Computed values

CoLi<sub>8</sub>Se<sub>6</sub> (No. 185) by DFT (PBE) (remark: not the ground state; doubtful) => net moment 0.24 μB/atom
GaScO<sub>3</sub> (No. 194), +2% (0001) biaxial strain by r2SCANh => computed smallest direct gap 4.535 eV
AlAgS<sub>2</sub> (No. 160) by DFT (PBEsol) => density 4.594 g/cm³, mean distance to the nearest neighbour 2.395 Å, lattice constant a 3.501 Å, lattice constant c 20.33 Å, shortest distance from Ag to another atom 2.377 Å; vs lab value: AlAgS2 (chalcopyrite, I-42d): density 3.94 g/cm³
ordered PdGe<sub>0.5</sub>Si<sub>0.5</sub> (No. 99), shear strain of +2.25% between the [110] and [001] directions by DFT (PBE) => density of states within about 0.2 eV of the Fermi level 0.248 states/eV per atom, mean Fermi velocity 7.304 10⁵ m/s, energy relative to the unstrained cell 1.513 meV/atom, shear stress 1.369 GPa
MoTiTe<sub>4</sub> (No. 187), shear strain of +1.5% between the [11-20] and [0001] directions by rVV10 => density of states within about 0.2 eV of the Fermi level 0.314 states/eV per atom, energy relative to the unstrained cell 0.211 meV/atom, shear stress 0.165 GPa
MgSeO<sub>4</sub> (No. 63) by SevenNet-l3i5 (machine-learned potential) => volume 12.8 Å³/atom
Tl<sub>3</sub>AsSe<sub>2</sub>S (No. 8) by DFT (r2SCAN) => hole mass (harmonic mean over directions) 0.445 m_e
Al2GeSiO7 (Cm) by rigid-ion Morse (force field) => lowest optical phonon at the zone centre (negative if imaginary) -73.96 cm⁻¹
CuO (F-43m) by DFT (PBE) => elastic constant C44 33.67 GPa
CrLiPBr (No. 156), +1.5% (0001) biaxial strain by hybrid DFT (HSE06) => computed band gap 1.25 eV
MoRuCN (No. 186) by DFT-LDA => density of states within about 0.2 eV of the Fermi level 0.757 states/eV per atom
MgZnTe2 (P3m1), -2.4% biaxial strain in the (0001) plane by DFT-LDA => hole mass (harmonic mean over directions) 0.307 m_e, energy relative to the unstrained cell 9.173 meV/atom, mean in-plane stress, positive in tension -2.081 GPa
Nb<sub>3</sub>Ta<sub>4</sub>C<sub>7</sub> (No. 166) by PET-MAD-S 1.6 (machine-learned potential) => volume 11.2 Å³/atom
Zr<sub>2</sub>HfSiO<sub>8</sub> (No. 38) by LAK (remark: doubtful) => hole mass (harmonic mean over directions) 2.216 m_e
V<sub>2</sub>ZnO<sub>6</sub> (No. 12) by BLYP => hole mass (harmonic mean over directions) 2.340 m_e
Pb<sub>3</sub>Ge<sub>2</sub>Te<sub>5</sub> (No. 166) by PET-OMat-S (machine-learned potential) => volume 31.9 Å³/atom
SnAgAu<sub>2</sub> (No. 187) by r2SCAN+rVV10 (remark: doubtful: it includes the strain energy of another functional's geometry) => energy of formation 0.01 eV/atom
Ga2TeSe, sheet, +1% biaxial strain in its plane by DFT (PBE) (remark: doubtful) => ionization energy 5.73 eV
SnAlPr (No. 109), +3% biaxial strain in (001), no Poisson relaxation by DFT (PBE) => mean distance to the nearest neighbour 2.932 Å, shortest distance from Al to its first shell of neighbours 2.644 Å, longest distance from Al to its first shell of neighbours 2.666 Å
NiIBr, two-dimensional crystal, isotropic in-plane strain of +4% by DFT (PBEsol) => net moment 0.67 μB/atom
ordered PdSi<sub>0.25</sub>Ge<sub>0.75</sub> (No. 107) by MACE-MPA-0 (machine-learned potential) => bulk modulus 112 GPa
TaAs<sub>2</sub> (No. 12), -0.8% (010) biaxial strain by DFT (PBEsol) => longest distance from Ta to its first shell of neighbours 3.391 Å, strain normal to the (010) plane 0.521 %
TiSiO4 (P-3m1) by RPBE => energy of formation -2.75 eV/atom
WCoP (No. 62), -0.5% (001) biaxial strain by DFT (PBE) => volume 12.1 Å³/atom